- ordered W0.5Mo0.5O2 (space group Cmmm, orthorhombic): LDA DOS within ~0.2 eV of EF 0.282 states/eV per atom
- ZrS2 (zirconium disulfide) (space group Pca2_1, orthorhombic): GFN1-xTB (tight binding) calculated band gap Eg 0.66 eV [experiment: ZrS2 (1T, P-3m1): band gap 1.68 eV]
- Li4H3O3I (space group P2_1/m, monoclinic): MACE-MPA-0 (machine-learned potential) isotropic shear modulus μ (Hill approximation) 7.98 GPa, E_VRH 21.01 GPa, ν_VRH 0.316, polycrystalline longitudinal elastic wave velocity vl 3.713 km s⁻¹, shear sound speed (polycrystalline) 1.925 km s⁻¹, θD from the mean sound velocity 263.6 K
- CsCl-type cesium auride (space group Pm-3m, cubic), under 2 GPa: GLLB-SC calculated lowest direct bandgap 2.969 eV
- SnPtSe4 (space group P2/m, monoclinic), biaxial ε∥ = +1%, (100) plane: rev-vdW-DF2 DOS within ~0.2 eV of EF 0.111 states/eV per atom, strain energy per atom 1.701 meV per atom, ⟨σ∥⟩ (tension positive) 1.145 GPa
- GaVS2Se2 (space group Pm, monoclinic), +3.6% shear, axes [001] and [010]: PBE+D3(BJ) DOS within ~0.2 eV of EF 0.486 states/eV per atom, spin polarization P close to the Fermi level 19.33 %, maximum site-projected spin moment 0.345 μB, strain energy per atom 2.662 meV per atom, τ_shear 1.185 GPa
- NiSi2 (space group Fm-3m), -1.5% uniaxial strain along [110]: PBE softest optical mode frequency at q = 0 (negative if unstable) 293.5 cm⁻¹
- Cu2CdTiTe4 (space group I-42m, tetragonal), -1% axial strain in the [110] direction: PBE volume 29.6 A^3/atom